Simulation summary

IrSi [#62], chlorine trapped by the silicon vacancy, Cl coordination: 6 Ir + 2 Si, incl. E_f of the Si vacancy, μ_Cl from Cl₂(g), μ_Si from elemental Si; r2SCAN+rVV10 on rescaled r2SCAN geometries (remark: not checked against measurements); solution energy E_sol excluding zero-point energy 3.64 eV; ZPE-corrected solution energy (ZPE from r2SCAN) 3.66 eV
otherwise clean silicon(111)-2×2 with adatoms, reaction I* + H* → HI(g) (recombinative desorption) at an adatom and the nearest rest atom (Si-I and Si-H), lateral cell area of 1.54 nm²; RPBE//r2SCAN+rVV10 (remark: r2SCAN+rVV10 missed its lab check on barriers; no saddle was found); Ea 2.26 eV
bare Si(001)-2×1 in a supercell containing four dimers, neutral S atom on Si's site, lateral cell area of 1.18 nm²; r2SCAN+rVV10 (remark: this method missed its lab check; the dopant has lost some of that site's bonds); E(layer 6) − E(layer 9) -0.26 eV
θ-Al₂O₃, Al-site Ga paired with an O monovacancy, charge +1, spin 1/2, on the Al site with 4 O at a mean 1.77 Å and the O site with 3 Al at a mean 1.83 Å, about Cs symmetry, nucleus: O with 3 Al at 1.76 to 1.83 Å, 3.34 Å from the atom with the most spin, mean of 2 alike; PBEsol on HSE06 geometries (remark: this charge is never the stable one); ¹⁷O hyperfine coupling (Axx + Ayy + Azz)/3 -9.95 MHz; anisotropic part b of the ¹⁷O hyperfine interaction (A∥ = a_iso + 2b) -2.38 MHz; ¹⁷O quadrupolar coupling constant CQ 4.05 MHz; ∫(ρ↑ − ρ↓) dV over the atom's Voronoi cell 0.021 electrons
amorphous Ga₂O₃, O atom (neighbours Ga at 1.82 Å (which has 4 O), Ga at 1.86 Å (5 O), Ga at 2.16 Å (5 O)), quenched configuration 6, free of defects, after an energy-lowering rearrangement, broadening width 1 eV, measured ZnO peak used as the energy calibration standard; LAK with a full core hole on r2SCAN geometries (remark: such values missed their lab check; a learned potential made the glass); oxygen K-edge photoabsorption onset (defined by σ reaching 0.25 Mb) 532.01 eV; O K-edge XAS centroid (528–548 eV) 538.81 eV; E_peak (O K-edge XAS, peak 1 of 3) 534.4 eV; energy of the 2nd of 3 maxima in the oxygen K-edge X-ray absorption spectrum 536.1 eV; photon energy at the 3rd of 3 O K-edge absorption maxima 539.5 eV
Ru [#194], (0001) cleavage through a layer of substitutional Ta on Ru sites, 3.95 Ta atoms/nm² (1 per 4 primitive surface cells), charge-neutral supercell, cleaved between atomic layers 2.13 Å apart; PBEsol on rescaled r2SCAN geometries (remark: the same calculation in r2SCAN missed its lab check); relaxed ΔW_sep per Ta atom (bulk-to-surface E_seg, negative if embrittling) -0.15 eV; relative change in relaxed work of separation with respect to the pure crystal -1.5 %
amorphous In-Zn oxide (In:Zn = 1:3), Zn atom (bonded to 3 O; to 4 O without the defect; 2.13 Å from the defect) at an O vacancy with one H 4.1 Å away (charge -1; as H on metal; the missing O was bonded to 1 In and 3 Zn; the metals nearest to the vacant site are In at 1.4 Å, Zn at 1.8 Å, Zn at 2.1 Å, Zn at 2.7 Å and Zn at 3.3 Å); LAK on r2SCAN geometries (remark: such values missed their lab check; a learned potential made the glass; it may ionize in a larger cell; metals trap two of the electrons, and in HSE06 such forms are almost never as stable as charge +1); ⁶⁷Zn quadrupole coupling constant (C_Q) 28.0 MHz
indium gallium oxide (amorphous, 1 In per 5 Ga), H atom (neighbours Ga at 1.82 Å (which has 4 O), Ga at 1.84 Å (2 O); nearest O at 2.50 and 2.68 Å) at an O vacancy holding one H (charge -1; as H on metal; the missing O was bonded to 3 Ga; nearest metals Ga at 1.9 Å, Ga at 2.1 Å, Ga at 2.2 Å, Ga at 3.2 Å and Ga at 3.3 Å); DFT-r2SCAN (remark: such values missed their lab check, which had only other elements; a learned potential made the glass; metals trap two of the electrons, and in HSE06 such forms are almost never as stable as charge +1); NQCC C_Q for ²H 0.042 MHz; asymmetry ηQ of the quadrupole coupling tensor 0.43
Bi atom dissolved interstitially in amorphous Ti₃₇Al₂₇C₃₆, largest-void insertion with ionic relaxation, mean of the per-site values; RPBE on r2SCAN geometries (remark: not checked against measurements; a learned potential made the glass; an estimate, as the glass settled further at some sites); solution energy referenced to bulk Bi 2.02 eV
Al,F-codoped polar orthorhombic Hf₀.₅Zr₀.₅O₂ (Pca2₁) with Al on 6.25% of cation sites and F on 3.12% of anion sites, no applied stress, one SQS realization with cell contents Hf₁₅Zr₁₅Al₂O₆₂F₂; DFT-HSE06 (remark: not checked against measurements); orientationally averaged ε∞ 4.41
Hf–O bond cleavage by HF in the hafnium silicate cluster model Hf(OH)₃-OSi(OH)₃ in aqueous solution, 3 additional explicit water molecules, 1 M etchant, pathway in which the metal first binds the incoming group; PBE0-D3(BJ)/SMD//B3LYP-D4 (remark: this method missed its lab check; includes the metal's uptake of water; the metal may hold too few waters; forms with a further bridge, which can be much lower, were left out); ΔG‡(TS1) vs. separated reactants (Hf–F formation, 25 °C) -5.3 kJ mol⁻¹; free energy of the third transition state (Hf-O bond breaking) with respect to the isolated reactants at 25 °C -13.1 kJ mol⁻¹
the reaction AlH(CH3)2* → Al(CH3)2* + H* on Al/Ni-terminated NiAl(110) precovered with 3.7 (Cp) per nm², 1.64 nm² cell; harmonic transition-state theory on RPBE//rev-vdW-DF2 (remark: an adsorbed state may be short-lived; the layer rearranges into a higher form than its reference, and a lower one may exist); log10(k_rev/s⁻¹) at 300 °C, per site at unit coverages 12.3
gallium zinc oxide (amorphous, 1 Ga per 5 Zn), Ga atom (with a share of the trapped electrons; neighbours O at 1.87, 1.87 and 1.89 Å; nearest metal Ga at 2.50 Å; 1.58 Å from the defect) at an O vacancy with one H 2.3 Å away (charge -1; as H on metal; the missing O was bonded to 2 Ga and 1 Zn; the metals nearest to the vacant site are Ga at 1.6 Å, Ga at 1.8 Å, Zn at 2.5 Å, Zn at 2.9 Å and Zn at 3.3 Å); LAK on r2SCAN geometries (remark: such values missed their lab check; a learned potential made the glass; metals trap two of the electrons, and in HSE06 such forms are almost never as stable as charge +1); gallium-71 quadrupolar coupling C_Q -12.9 MHz; asymmetry ηQ of the quadrupole coupling tensor 0.49
AlAs (F-43m) with 6.25% of the As atoms replaced by Si (1.4×10²¹ cm⁻³), neutral dopants in a periodic supercell, undoped r2SCAN lattice parameters, without SOC; LAK on r2SCAN geometries (remark: not checked against measurements); valence band maximum relative to the Fermi level in the undoped crystal with the same hole density and a uniform neutralising background 0.230 eV
uncovered (111) face of iridium, band of the in-plane vibration of H bonded to three Ir (the lower in wavenumber of 2 such; one mode per cell) at the reacting site after the step Ru(EtCp)2 → C14H17Ru* + H* (Ru(EtCp)2 dissociates at a C-H bond of an ethyl's CH3), A_cell = 1.0 nm²; r2SCAN+rVV10 (remark: such values missed their lab check in r2SCAN+rVV10; the product may have lower forms); wave number (harmonic) 664 cm^-1; harmonic wavenumber with deuterium substituted for hydrogen 469 cm^-1
monoclinic ZrO₂, O-site C paired with Zr-site Hf, charge +1, spin 1/2, on the O site with 3 Zr at a mean 2.09 Å, about C1 symmetry, nucleus: Zr with 7 O at 2.04 to 2.29 Å, 3.15 Å from the atom with the most spin; DFT-HSE06 (remark: the isotropic part lacks core polarization); b(⁹¹Zr) (axial hf coupling, A∥ = a + 2b) -2.08 MHz